Simulation summary

β-phase Si3N4 (0001) surface functionalized with NH2 at 6.0 groups/nm² and NH at 6.0 groups/nm², etch step (*N)ZrF3 + HF(g) → *NH + ZrF4(g) (HF breaking the last Zr-N back bond; once the site has reacted with 2 HF; Zr in place of the reacting Si atom; the site also has a dative bond to *NH2), 1.50 nm² surface cell by r2SCAN+rVV10 (remark: not checked against measurements; a lower adsorbed state, with the proton already passed, may exist) -> adsorption energy before reaction (negative if bound) -0.79 eV
H-covered Ge(001)-2×1, reaction Si2H6(g) + H* → SiH3* + SiH4(g) (exchange with a surface group; the two bonds swap partners) at a surface Ge atom, 2.56 nm² cell by ωB97M-V//r2SCAN+rVV10 (remark: not checked against measurements) -> adsorption energy before reaction (negative if bound) -0.51 eV, reaction energy (from the separated reactants to the separated products) -0.47 eV, reaction energy (from the separated reactants to the adsorbed products, before desorption) -0.72 eV, desorption energy of the gaseous product 0.25 eV
α-AlF3(01-12), five-coordinated site, ligand transfer F* + BCl3 → Cl* + BFCl2, which hands Cl to a top Al atom (originally bonded to 5 F), 1.92 nm² surface cell by ωB97M-V//r2SCAN+rVV10 (remark: not checked against measurements) -> adsorption energy before reaction (negative if bound) -1.07 eV, reaction energy (from the separated reactants to the adsorbed products, before desorption) -0.64 eV
otherwise Cl-terminated Si(001)-(2×1), reaction Ge2H6(g) → GeH3* + GeH3* (dissociative adsorption) at the two atoms of one dimer (bare Si and bare Si), 2.36 nm² surface cell by HSE06-D3(BJ)//r2SCAN+rVV10 with a ωB97M-V cluster correction (remark: not checked against measurements) -> adsorption energy before reaction (negative if bound) -0.86 eV, reaction energy (from the separated reactants to the product) -2.80 eV
α-quartz SiO2(0001) with 9.7 geminal silanols per nm², etch step (*O)2SiF(OH) + H2O(g) → (*O)SiF(OH)2 + *OH (H2O breaking the Si-O back bond), 1.44 nm² cell by ωB97M-V//r2SCAN+rVV10 (remark: not checked against measurements) -> adsorption energy before reaction (negative if bound) -0.51 eV, reaction energy (from the separated reactants to the product) -0.07 eV, reaction energy (from the separated reactants to the product, at the best site found) -0.14 eV
Si0.5Ge0.5(001) 2×1, H-covered, strained to Si, −2.0%, reaction PH3(g) + H* → PH2* + H2(g) (exchange with a surface group; the two bonds swap partners) at a surface Si atom, 2.36 nm² surface cell by RPBE//r2SCAN+rVV10 (remark: not checked against measurements; one random arrangement of the alloy) -> adsorption energy before reaction (negative if bound) 0.20 eV, reaction energy (from the separated reactants to the separated products) -0.07 eV, reaction energy (from the separated reactants to the adsorbed products, before desorption) -0.05 eV, desorption energy of the gaseous product -0.01 eV
unpassivated Rh(111) surface, reaction HfCl4 → HfCl3* + Cl* (dissociative adsorption), 0.99 nm² surface cell by RPBE//r2SCAN+rVV10 (remark: not checked against measurements; its electronic state is in doubt; r2SCAN+rVV10's magnetism here may be an artefact) -> adsorption energy before reaction (negative if bound) -0.30 eV, reaction energy (from the separated reactants to the product) -0.06 eV, reaction energy (from the separated reactants to the product, at the best site found) -0.21 eV
amorphous Si2N2O terminated with 1.7 NH2, 3.4 OH and 3.4 NH groups per nm², etch step (*NH)2(*O)Si(OH) + HF(g) → (*NH)(*O)SiF(OH) + *NH2 (HF breaking the Si-N back bond), at the Si atom initially bonded to two O (1.62, 1.66 Å) and two N (1.70, 1.73 Å), 1.73 Å bond cleaved, 1.18 nm² surface cell by HSE06-D3(BJ)//r2SCAN+rVV10 (remark: not checked against measurements; one patch of a glass that a learned potential made; one site of one small amorphous model; the surface is metastable, as it has a lower form) -> adsorption energy before reaction (negative if bound) -0.82 eV, reaction energy (from the separated reactants to the product, at the best site found) -1.10 eV
bare monoclinic HfO2(-111), ligand transfer O* + NbCl5 → O-NbCl4* + Cl*, which hands Cl to a top Hf atom (originally bonded to 6 O), 1.31 nm² cell by RPBE//r2SCAN+rVV10 (remark: not checked against measurements) -> adsorption energy before reaction (negative if bound) -1.10 eV, reaction energy (from the separated reactants to the product) -1.05 eV, reaction energy (from the separated reactants to the product, at the best site found) -1.10 eV
hydroxylated α-Al2O3(0001) with 15.3 bridging OH/nm², reaction (O)2Al(OiPr)* + H2O → (O)2Al(OH)* + iPrOH (co-reactant's ligand exchange; following O-H* + AlMe2(OiPr) → O-AlMe(OiPr)* + CH4 and then O-H* + O-AlMe(OiPr)* → (O)2Al(OiPr)* + CH4; the grafted Al is bonded to one Al, two O and one OH of the surface), 1.37 nm² surface cell by RPBE//r2SCAN+rVV10 (remark: not checked against measurements) -> adsorption energy before reaction (negative if bound) -0.23 eV, reaction energy (from the separated reactants to the separated products) -0.19 eV, reaction energy (from the separated reactants to the adsorbed products, before desorption) 0.01 eV, desorption energy of the gaseous product -0.21 eV
bare wurtzite ZnO(10-10), etch step CH3Cl(g) → CH3 (on 1 O) + Cl (on 2 Zn) (CH3Cl breaking its C-Cl bond), 1.34 nm² cell by r2SCAN+rVV10 (remark: not checked against measurements) -> adsorption energy before reaction (negative if bound) -0.77 eV, reaction energy (from the separated reactants to the product) -1.63 eV
unpassivated Cu(111) surface, reaction WCl5 → WCl4* + Cl* (dissociative adsorption), 0.88 nm² surface cell by rev-vdW-DF2//r2SCAN+rVV10 (remark: not checked against measurements) -> adsorption energy before reaction (negative if bound) -1.91 eV, reaction energy (from the separated reactants to the product) -2.02 eV, reaction energy (from the separated reactants to the product, at the best site found) -2.21 eV
bare α-MoO3(010), ligand transfer O* + CCl4 → O-CCl3* + Cl*, which hands Cl to a top Mo atom (originally bonded to 6 O), 1.29 nm² cell by HSE06-D3(BJ)//r2SCAN+rVV10 (remark: not checked against measurements; the slab may be too thin) -> adsorption energy before reaction (negative if bound) -0.33 eV, reaction energy (from the separated reactants to the product) 0.27 eV
clean GaAs(001)-c(4×4)β, reaction PH3(g) → PH2* + H* (dissociative adsorption) at the two atoms of one dimer (bare As and bare As), the dimer is the middle one of its block, 1.28 nm² cell by HSE06-D3(BJ)//r2SCAN+rVV10 (remark: not checked against measurements) -> adsorption energy before reaction (negative if bound) -0.40 eV
Si(001)-(2×1):H with one As atom in the nearest like top-layer position not directly bonded to the reaction site, which is itself not part of the H coverage, reaction SiHCl3(g) → SiHCl2* + Cl* (dissociative adsorption) at the two atoms of one dimer (bare Si and bare Si), no H bonded to As, surface unit cell of 2.36 nm² by HSE06-D3(BJ)//r2SCAN+rVV10 (remark: not checked against measurements) -> adsorption energy before reaction (negative if bound) -0.54 eV, reaction energy (from the separated reactants to the product) -2.65 eV
zinc-blende ZnS(110), with one H2S for each top Zn, a third of them split into SH and H, reaction S-H* + HfCl4 → S-HfCl3* + HCl (first ligand exchange), 1.22 nm² cell by RPBE//r2SCAN+rVV10 (remark: not checked against measurements) -> adsorption energy before reaction (negative if bound) 0.22 eV, reaction energy (from the separated reactants to the separated products) 0.52 eV, reaction energy (from the separated reactants to the separated products, at the best site found) 0.74 eV, reaction energy (from the separated reactants to the adsorbed products, before desorption) 0.84 eV, desorption energy of the gaseous product -0.32 eV
clean Si0.25Ge0.75(001) 2x1, reaction SiH4(g) → SiH3* + H* (dissociative adsorption) at the two atoms of one dimer (bare Si and bare Si), 2.51 nm² surface cell by r2SCAN+rVV10 (remark: not checked against measurements; one random arrangement of the alloy) -> adsorption energy before reaction (negative if bound) -0.34 eV, reaction energy (from the separated reactants to the product) -2.21 eV